{"compound": "CaF2", "space_group": "Fm-3m", "system": "La on Ca's site next to La on Ca's site", "method": "DFT (r2SCAN)", "remark": "the host may rearrange around La_Ca–La_Ca(-1)", "(0/-1) charge transition level above the VBM [eV]": 7.45}